Calculated properties

compound; space group; functional; result
hexagonal GdS₃H₃; #176; DFT (r2SCAN); volume 16.1 Å³/atom
tetragonal Pd₃MgCa₂Ge₄; #115; DFT (r2SCAN); "closest Pd–Ge contact distance 2.47 Å; closest Mg–Ge contact distance 2.64 Å; closest Ca–Ge contact distance 3.21 Å"